DFT results

We ran r2SCAN+rVV10 on Tl3Nd2NpS6 in C2/m (remark: 4f levels left out) and found that its ΔHf (incl. SOC) is -1.566 eV per atom.